DFT results

Calculations on thortveitite-type scandium digermanate in C2/m, no. 12 with LDA (remark: doubtful: it includes the strain energy of another functional's geometry) yield an E_form of -2.86 eV per atom.

With HSE06, we obtain for BaCuCrTe₃ (barium copper chromium telluride) in P2₁/m, no. 11 (remark: doubtful: it includes the strain energy of another functional's geometry) an E_form of -0.94 eV per atom.

Calculations on GaB2N3 in Amm2 with rev-vdW-DF2 yield an E_form of -0.89 eV per atom.

Calculations on the Mg-Ti-Rh compound MgTi₄Rh₅ in P4/mmm, no. 123 with r2SCAN yield an E_form of -0.81 eV per atom.

With HSE06, we obtain for Sr4Zn4BiAs3F4 in I4mm an E_form of -1.96 eV per atom.

Calculations on CaAlF6 in Fm-3m with PBEsol yield an E_form of -3.19 eV per atom.

With r2SCAN+D3(BJ), we obtain for GeSbSe₃ in R3̄, no. 148 an E_form of -0.28 eV per atom.

Calculations on chalcopyrite cadmium tin diphosphide with MS1 yield an E_form of -0.09 eV per atom. As measured, CdSnP2 (I-42d) has a formation enthalpy of -89.8 kJ/mol.

With HSE06, we obtain for the Y-Au-Zn compound Y₃Au₂Zn₃ in Cmcm, no. 63 (remark: doubtful: it includes the strain energy of another functional's geometry) an E_form of -0.61 eV per atom.

With SOGGA, we obtain for ReS₅SeW₂ in Cm, no. 8 (remark: doubtful: it includes the strain energy of another functional's geometry) an E_form of -0.67 eV per atom.

Calculations on BrI₂Pt in C2/c, no. 15 with PET-OMat-S+D3(BJ) (machine-learned potential) yield an E_form of -0.44 eV per atom.

With r2SCAN, we obtain for Ni4Au2CuAg2 in C2/m an E_form of 0.16 eV per atom.

Calculations on the Mg-Al-Sc-Cd compound MgAlScCd in I4/mmm, no. 139 with LDA (remark: doubtful: it includes the strain energy of another functional's geometry) yield an E_form of -0.23 eV per atom.

Calculations on MnCoGe in P-62m with r2SCAN (remark: doubtful: it relaxed to a cell whose proportions differ from the given one's by over 8%) yield an E_form of -0.26 eV per atom.

With r2SCAN, we obtain for the Nb-Ru-Al compound NbRu₅Al₄ in P4/mmm, no. 123 an E_form of -0.69 eV per atom.

With PBEsol, we obtain for Pt2AgIrCu4Al12 in Cm an E_form of -0.46 eV per atom.